Simulation summary

1. zincite (ZnO), Fe_Zn defect, total spin moment of 5 μB in the +1 charge state and 4 μB in the 0 charge state: HISS (remark: such barriers missed their lab check, and real ones can be far lower) classical electron-capture energy barrier from the crossing of the configuration-coordinate curves, initial charge +1 0.01 eV, Marcus activation energy for electron capture by the defect in charge state +1 0.01 eV, classical hole capture barrier at charge 0 from the configuration coordinate diagram 0.62 eV, non-radiative hole-capture barrier by Marcus theory, starting from charge state 0 0.60 eV
2. cubic In₂O₃, (Ti_In + Si_In) complex, charge +2, C1 symmetry, local vibrational mode: the 2nd highest of 5 found about its light atoms, mainly a stretch of O-Si: RPBE at r²SCAN's lattice (remark: its lab check passed, but had no case like this) harmonic vibrational wavenumber 736 cm^-1
3. HfZrO4 (Pc), Mg on Hf's site next to Si on Hf's site, polar orthorhombic phase, Hf and Zr in alternate (001) planes, charge -1, spin 1/2, about C1 symmetry, nucleus: Hf with 7 O at 2.04 to 2.20 Å, 2.04 Å from the atom with the most spin: DD-PBE0 on HSE06 geometries (remark: this charge is never the stable one) spin-up minus spin-down electron count in the atom's Voronoi cell -0.016 electrons
4. (2×1) Si₀.₅Ge₀.₅(100) with one hydrogen atom chemisorbed on each atom of the surface dimers, etch step (*Si)SiH3 + *Ge-H → *Si-*Ge + SiH4(g) (SiH4 leaving, with a neighbour's H; once the site has reacted with 2 H2), site: Si, initial bonds (Å): H 1.48, H 1.49, H 1.49, Si 2.35, bond broken: 2.35 Å, cell area: 1.22 nm²: HSE06-D3(BJ)//r²SCAN+rVV10 (remark: r2SCAN+rVV10 missed its lab check on desorption; a better way to the gas may need less; may include the relief of strain in an etched pit; one random arrangement of the alloy) desorption energy E_des of the volatile product 0.33 eV
5. sphalerite-type CdTe, (V_Te + V_Te) complex, most favourable atomic arrangement for each defect charge: r²SCAN (remark: not checked against measurements) E(2+/0) - E_VBM 0.76 eV, linear pressure coefficient of ε(+2/0) − E_VBM -190 meV/GPa, pressure derivative of the (+2/0) level depth below the conduction-band minimum 270 meV/GPa
6. α-quartz GeO₂, Pd_Ge defect, Δμ_i = 0 for all elements, relative to the elemental phases: r²SCAN with HSE06 band edges (remark: not checked against measurements) formation energy ΔE_f with the Fermi level at the center of the bandgap 7.19 eV, lowest-formation-energy charge state at midgap 0.00 e
7. amorphous InGaZnO₄ with a surface OH density of 6.9 nm⁻², Cl atom (bonded to Ta; Cl-Ta 2.35 Å) of intact adsorbed TaCl5, 0.86 nm⁻² coverage: HSE06 ΔSCF on r²SCAN+rVV10 geometries (remark: not checked against measurements; one small patch, and a learned potential made the glass; the surface is metastable, as it has a lower form; at best metastable, as a reacted form is lower; a bond of the surface opens) Cl 2p3/2 binding energy shift with respect to the mean Cl bonded to Ta in the free TaCl₅ molecule (5 atoms) -2.95 eV
8. hydroxylated bixbyite Y2O3(111), with 3.1 bridging OH per nm², reaction O-H* + SiH3(NiPr2) → O-SiH3* + HNiPr2 (first ligand exchange), 1.94 nm² cell: r²SCAN+rVV10 r(Si-O), bond formed, in the product geometry 1.73 Å
9. Zn₀.₆₇Mg₀.₃₃O (wurtzite), Ca content 16.7% of cation sites, zero stress, one Zn₂₄Mg₁₆Ca₈O₄₈ special quasirandom structure (SQS): r²SCAN+rVV10 average volume per cation 24.89 Å³, c/a axial ratio 1.538, ū (cell-averaged internal parameter) 0.3943
10. Si(110):F (1 F per top Si), etch step F2(g) → F (on the site's own Si and its neighbour Si) + F (on the site's own Si), with the surface's Si-Si parted (the first reaction of F2 near the Si-Si back bond of (*Si)(*SiF)SiF2; once the site has reacted with 1 F2), cell area 1.25 nm²: HSE06-D3(BJ)//r²SCAN+rVV10 (remark: its k-points omit Γ, so the gap may be too wide) calculated initial thin-slab band gap including surface states 2.45 eV, HOMO level of the slab before the etch step (E_vac = 0) -7.44 eV, slab conduction band minimum (CBM) including surface states, relative to vacuum, before reaction -4.99 eV, calculated thin-slab band gap including surface states at the transition state 1.60 eV, calculated electronic gap of the thin slab model with surface-bound products, counting surface states 2.44 eV
11. alpha-Al2O3 (R-3c), Ge on Al's site next to La on Al's site, charge 0, spin 1/2, about C1 symmetry, nucleus: Ge with 6 O at 1.94 to 2.15 Å, part of the defect and with the most spin: HSE (remark: this charge is never the stable one) ⁷³Ge quadrupolar coupling constant 19.4 MHz, EFG asymmetry parameter η 0.45, spin-up minus spin-down electron count in the atom's Voronoi cell 0.404 electrons, local s-channel spin population (PAW-sphere projection) 0.397 electrons, net p-electron spin within the atom's projector augmented-wave sphere 0.022 electrons
12. Mo(CH₂CHCHCH₂)₃* dissociation to Mo(CH₂CHCHCH₂)₂(CH₂CHCHCH)* + H* on NH/Mo(110) with 9.1 NH species/nm², supercell area of 1.75 nm²: rev-vdW-DF2 (remark: this method missed its lab check on clean surfaces' barriers; the layer has a lower arrangement that the search missed; the barrier may be too low, as DFT didn't follow the whole path; it binds differently on the clean surface) ΔE_TS relative to the clean surface (gas-phase reference for both) 5.99 eV
13. alpha-quartz SiO2 (P3221), S on O's site next to interstitial Cu, charge 0, spin 1/2, about C1 symmetry, nucleus: O with 2 Si at 1.62 Å, 3.21 Å from the atom with the most spin: PBEsol on HSE06 geometries (remark: this charge is never the stable one) ¹⁷O hyperfine coupling (A_xx + A_yy + A_zz)/3 -12.4 MHz, axial component of the ¹⁷O hyperfine tensor, (A∥ − A_iso)/2 -0.76 MHz, ¹⁷O quadrupole coupling constant -4.87 MHz, spin-up minus spin-down electron count in the atom's Voronoi cell 0.015 electrons
14. Si–N bond cleavage by aqueous H₂PO₄⁻ in the silicon nitride cluster model Si(NHSiH₃)₂(NH₂)-NHSiH₃, associative attack at 1 molar etchant, with 3 more water molecules included explicitly: ωB97M-V/SMD//B3LYP-D4 (remark: this method missed its lab check; ωB97M-V's Si-N barriers are far below those from measured etch rates) Gibbs free energy barrier at 25 °C (largest rise from the reactants or any preceding minimum) 37.0 kJ/mol, log10 of the pseudo-first-order Eyring rate constant per bond in s⁻¹ at 25 °C and 1 mol/L etchant 6.3, log10 k_Eyring (second order, per bond, k in L mol⁻¹ s⁻¹, dilute limit, 25 °C) 6.3
15. 3C-SiC (F-43m), Mo on Si's site, 3C polytype, charge 0, spin 1, about Td symmetry, nucleus: C with 3 Si at 1.87 Å and 1 Mo at 2.03 Å, 2.03 Å from the atom with the most spin, mean of 4 alike: r²SCAN on HSE06 geometries spin-up minus spin-down electron count in the atom's Voronoi cell 0.037 electrons
16. hexagonal La2O3 (P-3m1), Co on La's site, charge +1, spin 5/2, about C3v symmetry, nucleus: La with 7 O at 2.34 to 2.82 Å, 5.34 Å from the atom with the most spin: r²SCAN on HSE06 geometries (remark: hardly checked against measurements for such a metal; the isotropic part lacks core polarization) ¹³⁹La isotropic hyperfine coupling constant -0.44 MHz, axial component T of the ¹³⁹La A-tensor (A∥ = a_iso + 2T) 0.14 MHz
17. OH-covered a-HfO₂ (6.7 per nm²), recoil ejection of OH from the surface, outward momentum normal to the surface imparted to the entire OH moiety, attached via 2 O–Hf bonds with its O lying 1.41 Å beneath the topmost atom, 1.19 nm² simulation cell, 0 K: r²SCAN molecular dynamics (remark: not checked against measurements; a learned potential made the glass; the threshold for a recoil of one of its atoms alone could be quite different) recoil energy threshold 7.86 eV, ratio of the threshold recoil energy T_th to the fixed-atom removal energy E_rem 1.22
18. amorphous indium gallium zinc oxide with an atomic ratio of In:Ga:Zn = 3:2:1, O atom (bonded to 1 In and 2 Ga; 2.70 Å from the defect) at interstitial H (charge -1; as H on metal; nearest metals Ga at 1.6 Å, Ga at 2.9 Å, In at 3.0 Å, Zn at 3.5 Å and Ga at 3.5 Å): r²SCAN (remark: not checked against measurements; a learned potential made the glass; usually not the lowest form at this charge; without the cell's charged background, about 0.2 eV higher per unit of positive charge; with the core hole its sign may differ) initial-state O 1s core-level binding energy shift relative to the O average in the defect-free film 0.00 eV, O 1s BE shift (initial state only, same atom, defective minus pristine) -0.17 eV
19. SiH₂I₂* → SiHI₂* + H* on Co/Si-terminated CoSi(100) with 3.4 preadsorbed CH₂CHCH₂ per nm², supercell area of 1.17 nm²: r²SCAN+rVV10//rev-vdW-DF2 (remark: the same calculation in rev-vdW-DF2 missed its lab check on clean surfaces' barriers; the layer rearranges into a higher form than its reference, and a lower one may exist; it may split as it lands; the slab's lower magnetic state isn't used) forward activation barrier from the adsorbed reactant 0.09 eV
20. monoclinic ZrO₂, (Y_Zr + Hf_Zr) complex, charge -1, atom: O with 2 Zr at 2.14 to 2.22 Å, 1 Hf at 2.18 Å and 1 Y at 2.25 Å, 2.2 Å from the defect: HSE06 ΔSCF on r²SCAN geometries (remark: such values missed their lab check) O 1s binding energy shift with respect to the corresponding site in the pristine bulk -0.29 eV, O 1s core-level shift with respect to the site-averaged pristine bulk value -0.05 eV
21. amorphous indium gallium zinc oxide with an atomic ratio of In:Ga:Zn = 5:1:6, O atom (bonded to 2 In and 2 Zn; 3.89 Å from the defect) at an O vacancy holding one H (charge +1; as H on metal; the missing O was bonded to 3 In; nearest metals In at 2.1 Å, In at 2.3 Å, In at 2.5 Å, Zn at 3.4 Å and In at 3.5 Å): LAK on r²SCAN geometries (remark: such values missed their lab check; a learned potential made the glass) nuclear quadrupole coupling constant C_Q of ¹⁷O 6.00 MHz
22. hexagonal GaN, Rhᵢ defect, charge +1, spin 1, about C3v symmetry, nucleus: N with 4 Ga at 1.94 to 2.05 Å and 1 Rh at 2.42 Å, 2.42 Å from the atom with the most spin, mean of 3 alike: HSE smallest-magnitude principal value of the ¹⁴N hyperfine tensor 16.4 MHz, intermediate-magnitude principal value of the ¹⁴N hyperfine tensor 16.4 MHz, A(¹⁴N) principal value (largest in magnitude) 23.5 MHz, core spin-polarisation contribution to the ¹⁴N Fermi contact term -1.93 MHz
23. amorphous In-Zn-O with In:Zn = 1:2, In atom (bonded to 6 O; 3.69 Å from the defect) at an O vacancy holding two H (charge 0; as two H on metals; the missing O was bonded to 2 In and 2 Zn; nearest metals In at 2.1 Å, Zn at 2.2 Å, Zn at 2.4 Å, In at 2.8 Å and Zn at 3.0 Å): r²SCAN (remark: such values missed their lab check, which had only other elements; a learned potential made the glass; includes a lasting rearrangement of the glass; the sign means little, as η is near 1) ¹¹⁵In NMR quadrupolar coupling parameter C_Q 194 MHz, EFG asymmetry parameter η 0.99
24. WC (#187), WC prototype, fully relaxed shear in the (101̄0)[0001] slip system: r²SCAN strain normal to the shear plane at 1.4% shear strain 0.0 %, strain normal to the shear plane at 3.5% shear strain 0.1 %, strain normal to the shear plane at 7% shear strain 0.4 %, strain normal to the shear plane at 10.5% shear strain 0.9 %, strain normal to the shear plane at 12.2% shear strain 1.3 %, strain normal to the shear plane at 14% shear strain 1.7 %